First-principles data

According to DFT-PBEsol, TiTaSiGe [Pmm2] (-1.6% biaxial strain in the (010) plane) has a density of states within about 0.2 eV of the Fermi level of 0.476 states/eV per atom, an energy relative to the unstrained cell of 5.004 meV/atom and a mean in-plane stress, positive in tension of -3.344 GPa.
According to PBE+D3, SrMg [No. 221] has a density of states within about 0.2 eV of the Fermi level of 0.823 states/eV per atom and a mean Fermi velocity of 5.527 10⁵ m/s.
According to DFT-PBE, CaCuP [No. 194] (remark: doubtful) has a density of states within about 0.2 eV of the Fermi level of 0.094 states/eV per atom.
At the DFT-PBEsol level, ordered Hf₀.₅Zr₀.₅NbSi₂ [No. 25] shows a density of states within about 0.2 eV of the Fermi level of 0.457 states/eV per atom.
According to optB88-vdW, Ni2AsSb [P-6m2] (at 4 GPa) has a density of states within about 0.2 eV of the Fermi level of 0.562 states/eV per atom and a mean Fermi velocity of 5.636 10⁵ m/s.
At the RPBE level, BaPtSi₃ [No. 107] (-1% [001] uniaxial strain) shows a density of states within about 0.2 eV of the Fermi level of 0.363 states/eV per atom, an energy relative to the unstrained cell of 0.732 meV/atom and a uniaxial stress, positive in tension of -1.091 GPa.
According to DFT-PBEsol, Heusler TiCo₂Mn [No. 225] has a density of states within about 0.2 eV of the Fermi level of 0.494 states/eV per atom, a mean Fermi velocity of 2.899 10⁵ m/s, a spin polarisation near the Fermi level of 60.61 % and a largest spin moment on one atom of 3.080 μB.
At the DFT-PBEsol level, Ag₃Sb [No. 25] ((001)-plane biaxial strain: -0.5%) shows a density of states within about 0.2 eV of the Fermi level of 0.276 states/eV per atom and a mean in-plane stress, positive in tension of -0.624 GPa.
At the DFT-PBE level, In3O4Br [P4/mmm] (at 8 GPa) (remark: doubtful) shows a density of states within about 0.2 eV of the Fermi level of 0.207 states/eV per atom.
At the DFT-PBEsol level, ZrTiS2Se2 [P-3m1] (remark: doubtful) shows a density of states within about 0.2 eV of the Fermi level of 0.238 states/eV per atom.
According to DFT (r2SCAN), CuGeAs [No. 216] has a density of states within about 0.2 eV of the Fermi level of 0.180 states/eV per atom and a mean Fermi velocity of 5.141 10⁵ m/s.
At the DFT (LDA) level, C54 TiGe2 [Fddd] (-1.5% biaxial strain in the (001) plane) shows a density of states within about 0.2 eV of the Fermi level of 0.378 states/eV per atom.
According to PW91, Au₃Bi₂ [No. 164] has a density of states within about 0.2 eV of the Fermi level of 0.480 states/eV per atom.
According to optB88-vdW, LaIrSi3 [I4mm] (-3% biaxial strain in the (001) plane, other dimensions held) has a density of states within about 0.2 eV of the Fermi level of 0.302 states/eV per atom, an energy relative to the unstrained cell of 30.58 meV/atom and a mean in-plane stress, positive in tension of -9.354 GPa.
At the DFT-PBE level, TiWAg₂S₄ [No. 156] (under 1 GPa) shows a density of states within about 0.2 eV of the Fermi level of 0.395 states/eV per atom, a spin polarisation near the Fermi level of 10.47 % and a largest spin moment on one atom of 0.216 μB.
At the revPBE level, CaTiAsI [Pmm2] shows a density of states within about 0.2 eV of the Fermi level of 0.435 states/eV per atom, a mean Fermi velocity of 1.670 10⁵ m/s, a spin polarisation near the Fermi level of 99.43 % and a largest spin moment on one atom of 1.695 μB.
According to DFT (r2SCAN), simple cubic Bi [No. 221] has a density of states within about 0.2 eV of the Fermi level of 0.548 states/eV per atom and a mean Fermi velocity of 17.18 10⁵ m/s.
According to DFT-PBE, fcc Fe (remark: not the ground state; doubtful) has a density of states within about 0.2 eV of the Fermi level of 1.474 states/eV per atom, an elastic constant C11 of 341.9 GPa, an elastic constant C12 of 153.0 GPa, a Poisson's ratio (Hill average) of 0.230 and a longitudinal speed of sound in a polycrystal of 6.830 km/s. Measurements on it find a C11 of 154 GPa (γ (fcc), single crystal, 1428 K, adiabatic, approximate) and a C12 of 122 GPa (fcc, 1428 K). Measurements on Fe (Im-3m) find a longitudinal speed of sound of 5.85 km/s (293 K, isotropic solid). Measurements on Fe (α, bcc, Im-3m) find a Poisson's ratio of 0.29.
According to r2SCAN+rVV10, InGa₄P₂Bi₃ [No. 160] has a density of states within about 0.2 eV of the Fermi level of 0.082 states/eV per atom.
According to DFT (LDA), YRh₂ [No. 227] ((001)-plane biaxial strain: -2.25%) (remark: doubtful: the k-mesh, or the interpolation on it, may be too coarse) has a density of states within about 0.2 eV of the Fermi level of 0.553 states/eV per atom.
According to DFT (r2SCAN), ordered Ba₀.₅Ca₀.₅CrO₃ [No. 123] ((001)-plane biaxial strain: -3%) (remark: not the ground state) has a density of states within about 0.2 eV of the Fermi level of 0.520 states/eV per atom and a spin polarisation near the Fermi level of 100 %.
At the DFT (LDA) level, AgS [No. 15] ((001)-plane biaxial strain: -0.8%) shows a density of states within about 0.2 eV of the Fermi level of 0.387 states/eV per atom, a mean Fermi velocity of 5.818 10⁵ m/s, an energy relative to the unstrained cell of 0.499 meV/atom and a mean in-plane stress, positive in tension of -0.489 GPa.
At the DFT (r2SCAN) level, MoAg [No. 65] (+1.2% [100] uniaxial strain) shows a density of states within about 0.2 eV of the Fermi level of 0.645 states/eV per atom and a mean Fermi velocity of 6.121 10⁵ m/s.
According to SCAN, Ru₃Ir [No. 164] ((112̄0)-plane biaxial strain: -2%) has a density of states within about 0.2 eV of the Fermi level of 0.732 states/eV per atom.